DFT results

Task: estimate the DFT-r2SCAN result for Ta at the Σ13 (510)[001] STGB in bcc Mo (A = 0.76 nm² per solute) (remark: not checked against measurements).
Answer: surface segregation energy from a substitutional site in bulk Mo, solute at its most stable site on either fracture surface (negative if bound) 0.05 eV